Computed values

fluorinated monoclinic HfO2(-111), with 18.3 F per nm², one impact of a neutral 50 eV Kr atom, incident along the normal, aimed at a point 0.1 Å from the highest Hf atom, on a line that passes 0.54 Å from F 1.8 Å above the top and 0.10 Å from Hf at the top, slab at 0 K / r2SCAN molecular dynamics (remark: not checked against measurements; one trajectory, not a mean) / E_kin(reflected Kr) 4.22 eV / Kr energy retention on reflection 8.4 % / kinetic energy of the F ejected from the front 1.37 eV / exit angle of the F ejected from the front (from the normal) 39 degrees / final polar angle of the scattered Kr atom relative to the surface normal 28 deg / scattering angle of reflected Kr relative to the incident direction 152 deg